Simulation summary

Ca3Am2Sb3O14 (C2/m)
functional: r2SCAN
site-resolved magnetic moment (Am): 5.03 μ_B

ordered YNi2As0.5P1.5 (P-4m2, No. 115)
functional: HSE06
computed VBM–CBM gap: 0.00 eV